Computed values

Calculations on polar orthorhombic (Pca21) Hf0.5Zr0.5O2 with Si on 6.25% of the cation sites ((001) film at -3% biaxial strain, one quasi-random Hf15Zr15Si2O64 cell, uniform polarization reversal with the polar and spacer layers swapping roles) with r²SCAN+rVV10 yield a volume per cation site (at the transition state) of 31.97 Å³ and a calculated band gap (at the transition state) of 4.5 eV.

Calculations on the reaction SiMe3(OMe) → C4H11OSi* + H* (by C-H scission, with the H going to the surface's N; SiMe3(OMe) = methoxytrimethylsilane) on bare TiN(100) (1.16 nm² cell) with optB88-vdW//r²SCAN+rVV10 (remark: not checked against measurements) yield a reaction energy (from the separated reactants to the adsorbed products) of -0.15 eV.

With r²SCAN, we obtain for an interstitial N2 molecule in amorphous In-Ga-Zn oxide (In:Ga:Zn = 1:1:4) (charge 0, as an N2 molecule, with N bonded to no metal, and N bonded to Zn at 2.30 Å) (remark: a learned potential made the glass) a N-N bond length of 1.099 Å, a highest harmonic wavenumber of the defect's atoms, with the host held of 2328 cm-1 and a mean Bader charge of that N of -0.06 e.

With rev-vdW-DF2//r²SCAN+rVV10, we obtain for O2 on Ge(100)(2×1) with a single OH and a single H on each dimer, the OH groups aligned on one side of the row (coverage 0.78 per nm², reacted: 2 of its O on 1 Ge, inserted into a surface bond, and in the surface 1 Ge-Ge bond opened) (remark: not checked against measurements; other products may be lower) a reactive adsorption energy from the gas (negative if exothermic) of -1.59 eV.

Calculations on the abstraction reaction SiH2Cl2 + SiCl3 → SiH2Cl + SiCl4 in the gas phase with transition-state theory with Eckart tunneling on ωB97M-V//ωB97X-D3(BJ) yield a log10 of the rate constant in cm³ molecule⁻¹ s⁻¹ (100 °C, high-pressure limit) of -24.0, a log10 of the rate constant in cm³ molecule⁻¹ s⁻¹ (200 °C, high-pressure limit) of -21.8, a log10 of the rate constant in cm³ molecule⁻¹ s⁻¹ (300 °C, high-pressure limit) of -20.3 and a log10 of the rate constant in cm³ molecule⁻¹ s⁻¹ (400 °C, high-pressure limit) of -19.2.

With transition-state theory on optB88-vdW//r²SCAN+rVV10, we obtain for the reaction N-H* + HfCl4 → N-HfCl3* + HCl at a full inhibitor layer of 1,2,4-triazole (bound by triazole + NH2* → C2H2N3* + NH3; 3.4 per nm²), less one molecule per cell, on a-Si3N4 surface bearing 4.3 NH2 groups and 4.3 NH groups per nm² (1.16 nm² periodic slab, gas held at 10 Pa) (remark: not checked against measurements; an unconfirmed saddle; its edge-sharing tetrahedra may be unusually reactive; one patch of a glass that a learned potential made; the slab has a lower form; with estimated vibrations) a log10 of the net rate per site in s⁻¹, ignoring competing reactions (150 °C) of -15.0, a log10 of the net rate per site in s⁻¹, ignoring competing reactions (250 °C) of -9.7 and a log10 of the net rate per site in s⁻¹, ignoring competing reactions (350 °C) of -6.1.

With r²SCAN, we obtain for C on O's site next to C on O's site in monoclinic ZrO2 in P21/c (charge 0, at a 4-fold site of O and a 3-fold site of O, C1 symmetry, local vibrational mode: the only one, mainly a stretch of C-C) a share of the mode's kinetic energy (on the other of the defect's two C) of 0.51 and a share of the mode's kinetic energy (on one of the defect's two C) of 0.48.

With r²SCAN, we obtain for an In atom (bonded to 5 O; 3.28 Å from the defect) at an O vacancy (charge 0; the missing O was bonded to 3 In and 1 Ga; nearest metals Ga at 1.5 Å, In at 1.8 Å, In at 2.4 Å, In at 3.3 Å and Ga at 3.3 Å) in amorphous oxide of In and Ga in the atomic ratio 3:1 (remark: such values missed their lab check, which had only other elements; a learned potential made the glass) a quadrupole coupling C_Q of ¹¹⁵In of -259 MHz and a field-gradient asymmetry η of 0.76.

Calculations on the band of the Si-H stretch of SiH3 bonded to Si (the higher in wavenumber of 2 such; one mode per cell) at the reacting site after the step Si2H6(g) → Si2H5* + H* (at the two atoms of one dimer (bare Si and bare C)) on clean 2×1-reconstructed Si(001) surface (2.4 nm² per periodic cell) with GGA-PBEsol (remark: not checked against measurements; the product may have lower forms) yield an infrared intensity (per cell, field normal to the surface) of 5.6 km/mol.

Calculations on Ti-doped antipolar orthorhombic Pbca HfO2 with 25% of the cation sites occupied by Ti (zero pressure, one Hf24Ti8O64 SQS) with r²SCAN+rVV10 yield a volume per cation site of 31.59 Å³.

Calculations on the second transition state in the aqueous cleavage of the Ga-P bond of GaCl2(H2O)-PH2 (a cluster model of GaP) by acid hydrolysis with H3O⁺ (3 further explicit waters, etchant at 1 mol/L, hydrolysis; at this point: Ga-P breaks) with B3LYP-D4/C-PCM yield a Ga-P distance (bond to the leaving group) of 3.134 Å and a magnitude of the imaginary frequency of 77 cm-1.

With PBEsol on rescaled r²SCAN geometries, we obtain for a substrate-free layer, 1.77 nm thick, parallel to the (110) plane of Cu in Fm-3m (number of atomic layers N = 14) a density of states at the Fermi level of 0.296 states/(eV atom).

With ωB97M-V//ωB97X-D3(BJ), we obtain for the protolytic elimination of HCl from RuCl4 + CH3OH to form Ru(CH3O)Cl3 in the gas phase a Eckart tunneling factor at the highest transition state (100 °C) of 0.99, a Eckart tunneling factor at the highest transition state (200 °C) of 0.97, a Eckart tunneling factor at the highest transition state (300 °C) of 0.97 and a Eckart tunneling factor at the highest transition state (400 °C) of 0.96.

Calculations on polar orthorhombic (Pca21) HfO2 with In on 18.8% of the cation sites and compensating vacancies on 4.69% of the O sites (σ = 0, one Hf26In6O61 SQS supercell, coherent polarization reversal with polar/spacer layer exchange) with r²SCAN (remark: not checked against measurements) yield a switching barrier of 49.0 meV per formula unit, an energy of the reversed state relative to the start, with the dopants left in place of 38.0 meV per formula unit and a spontaneous polarization (half the charge switched along c) of 41.1 μC/cm².

Calculations on B19 AuCd with r²SCAN + spin-orbit coupling + Boltzmann transport (remark: the same calculation in r2SCAN missed its lab check) yield a phonon-limited resistivity at 295 K (along a) of 8.35 μΩ cm, a phonon-limited resistivity at 295 K (along b) of 10.4 μΩ cm, a phonon-limited resistivity at 295 K (along c) of 10.2 μΩ cm and a phonon-limited resistivity at 295 K (averaged over directions) of 9.53 μΩ cm.

Calculations on the H-transfer step from adsorbed CH4 to the Ru(10-15) surface, CH4* → CH3* + H* with r²SCAN+rVV10//rev-vdW-DF2 (remark: not checked against measurements) yield a reaction energy (each species adsorbed separately) of -0.58 eV.

Calculations on the reaction Si-C + HF → Si-F + H-C of one molecule with one Si-C bond in amorphous organosilicate dielectric (SiCOH) with a CH2 bridge fraction of 0.25 (model composition Si32C16O48H32) (attack at the Si of one SiO2C2 unit, 1.86 Å bond taken as typical, leaving C attached to 2 H and 2 Si at 108°, 110° and 118° to this bond) with r²SCAN on r²SCAN+rVV10 geometries (remark: barely checked against measurements; the glass is a bond-switching model; probably about 0.2 eV too low, to judge by coupled cluster on molecules) yield a transition-state energy (relative to the free gas and the empty glass) of 1.63 eV and an activation barrier (from the molecule's lowest state beside the bond) of 2.06 eV.

With ωB97M-V//ωB97X-D3(BJ), we obtain for the gas-phase reaction Si(CH3)3(N(CH3)2) + Si(OH)(OSiH3)3 → Si(CH3)3(OSi(OSiH3)3) + HN(CH3)2 (second reactant: a molecular model of a lone silanol; surface modeled: silica) (remark: not checked against measurements) a reaction enthalpy at 298 K of -75.6 kJ/mol, a Gibbs energy of reaction at 100 °C and 1 bar of -64.3 kJ/mol, a Gibbs energy of reaction at 200 °C and 1 bar of -60.8 kJ/mol, a Gibbs energy of reaction at 300 °C and 1 bar of -57.1 kJ/mol and a Gibbs energy of reaction at 400 °C and 1 bar of -53.3 kJ/mol.

With binary-encounter-Bethe (BEB) theory on Hartree-Fock orbitals with an ωB97M-V threshold, we obtain for gaseous MoCp(allyl) (name: (allyl)(cyclopentadienyl)molybdenum) (remark: not checked against measurements; Hartree-Fock's electronic state may differ from DFT's; a ground state's spin is unsure) a peak total electron-impact ionization cross section of 24.1 Å² and an electron energy at the peak of the ionization cross section of 72 eV.

With r²SCAN+rVV10, we obtain for 6-atom Sb nucleus on a substrate-free MoS2 monolayer with one S vacancy for every 16 top S sites (lowest total energy among the structures sampled, no cluster-surface reaction) (remark: this method missed its lab check; each separated part has a vacancy of its own) a binding energy per atom against isolated adatoms (positive if bound) of -0.57 eV, an energy to detach one atom as an isolated adatom of -0.40 eV, an energy to split into adsorbed clusters of 4 and 2 atoms of 0.79 eV and an energy to split into adsorbed clusters of 3 and 3 atoms of 1.47 eV.

With r²SCAN-D4//ωB97X-D3(BJ), we obtain for the gas-phase dissociative electron attachment e⁻ + MeOCH2CH2OMe → CH3OCH2CH2⁻ (as loosely held pieces) + OCH3 (parent molecule: 1,2-dimethoxyethane) (remark: not checked against measurements) a thermochemical threshold energy at 0 K of 2.28 eV.

With rev-vdW-DF2, we obtain for Ni/Si-terminated NiSi(010) with one Si atom in the outermost plane replaced by C (shortest axis b, longest axis c) (remark: this method missed its lab check on pure metals) a substitution energy (C taken from gaseous CH4 minus 2 H2, Si returned to solid Si) of 3.44 eV and a segregation energy (from the like site 5.0 Å deep, negative if this site is favored) of -0.66 eV.

Calculations on the reaction Mo(C6H6)2* → Mo(cyclo[CCHCHCHCHCH])(C6H6)* + H* on Mo(110) precovered with 11.4 O per nm² (slab cell with a surface area of 1.75 nm²) with rev-vdW-DF2 (remark: this method missed its lab check on clean surfaces' barriers; includes a transfer of charge that depends on the cell, and is probably overstated; the layer has a lower arrangement that the search missed; the barrier may be too high, as the path starts above the reactants' lowest state; the layer rearranges into a higher form than its reference, and a lower one may exist) yield an activation barrier from the adsorbed reactant of 1.26 eV.

Calculations on the aqueous cleavage of the Si-N bond of Si(NH2)2(OH)-NH2 (a cluster model of silicon nitride) by water (helped by H3PO4) (3 further explicit waters, etchant at 1 mol/L, associative path) with r²SCAN-D4/SMD//B3LYP-D4 (remark: this method missed its lab check) yield a Gibbs energy of the reactant complex relative to the separated reactants (25 °C) of -22.4 kJ/mol, a Gibbs energy of the first transition state relative to the separated reactants (Si-O forms, 25 °C) of -1.7 kJ/mol, a Gibbs energy of the first intermediate relative to the separated reactants (adduct, 25 °C) of -21.1 kJ/mol, a Gibbs energy of the second intermediate relative to the separated reactants (adduct, 25 °C) of -81.8 kJ/mol, a Gibbs energy of the third transition state relative to the separated reactants (Si-N breaks, 25 °C) of -46.7 kJ/mol and a Gibbs energy of the product complex relative to the separated reactants (25 °C) of -131.9 kJ/mol.

Calculations on the gas-phase dissociation Al(SiMe3)Cl → Al(SiMe3) + Cl with CCSD(T)//ωB97X-D3(BJ) (remark: not checked against measurements) yield a bond dissociation energy at 0 K of 3.95 eV.

With harmonic transition-state theory on optB88-vdW//rev-vdW-DF2, we obtain for the reaction CH3N* → CH2N* + H* on Co/Si-terminated CoSi(100) (remark: the same calculation in rev-vdW-DF2 missed its lab check on barriers) a log10 of the forward rate constant in s⁻¹ (200 °C) of 5.8, a log10 of the forward rate constant in s⁻¹ (300 °C) of 7.0, a log10 of the forward rate constant in s⁻¹ (400 °C) of 7.8 and a log10 of the backward rate constant in s⁻¹ (300 °C, per site at unit coverages) of 10.2.

With HSE06 on r²SCAN geometries, we obtain for a Zn atom (bonded to 4 O; 2.29 Å from the defect) at an O vacancy (charge +2; the missing O was bonded to 1 Ga and 3 Zn; nearest metals Ga at 2.1 Å, Zn at 2.2 Å, Zn at 2.3 Å, Zn at 2.7 Å and Zn at 3.2 Å) in a-InGaZnO (In:Ga:Zn = 2:1:2) (remark: such values missed their lab check; a learned potential made the glass; includes a lasting rearrangement of the glass) a quadrupole coupling C_Q of ⁶⁷Zn of 15.9 MHz.

With r²SCAN+rVV10, we obtain for a free-standing (-111) film of 8 cation layers cut from monoclinic (P21/c) HfO2 (bare) (remark: not checked against measurements) a surface energy (mean of both faces) of 1.5 J/m2, an energy relative to the bulk monoclinic (P21/c) phase of 255.6 meV per cation and a magnitude of the difference between its faces' vacuum levels of 0.00 eV.

Calculations on the point defect As_In in GaInO4Zn in R3m (ordered model, q = 0, defect density 1e20 cm⁻³, orientational average) with r²SCAN + T-matrix and Boltzmann transport (remark: this method missed its lab check; the real, disordered material conducts heat much less well; probably a little high, from the phonon mesh) yield a reduction of the lattice thermal conductivity at 300 K of 16 % and an added thermal resistivity at 300 K of 7.8 m K/kW.

Calculations on the aqueous cleavage of the Si-O bond of SiF3-OSi(NH2)3 (a cluster model of silicon oxynitride) by HF with H3O⁺ (3 further explicit waters, etchant at 1 mol/L, its parts already together, associative path) with LC-ωPBE-D3(BJ)/SMD//B3LYP-D4 (remark: this method missed its lab check; in ωB97M-V/SMD it lies below a neighboring minimum, so is no barrier from that side) yield a Gibbs energy of the third transition state relative to the separated reactants (H transfer, 25 °C) of -52.4 kJ/mol.

Calculations on the 90 O atoms in a-InGaZnO (In:Ga:Zn = 1:1:2) (defect-free, melt-quenched sample 2) with LAK on r²SCAN geometries (remark: such values missed their lab check; a learned potential made the glass) yield a mean size of the quadrupole coupling C_Q of ¹⁷O (over all) of 3.26 MHz, a mean size of the quadrupole coupling C_Q of ¹⁷O (over the 41 bonded to 3 metals) of 4.33 MHz and a mean size of the quadrupole coupling C_Q of ¹⁷O (over the 49 bonded to 4 metals) of 2.37 MHz.

Calculations on the elementary step *N2H4 → 2 *NH2 on Rh(111) in the presence of 7.9 preadsorbed NH species per nm² (slab cell with a surface area of 1.01 nm²) with RPBE//rev-vdW-DF2 (remark: the barrier may be too high, as the path starts above the reactants' lowest state; the layer rearranges into a higher form than its reference, and a lower one may exist) yield an energy of the transition state less that on the clean surface, both relative to the gas of 1.84 eV.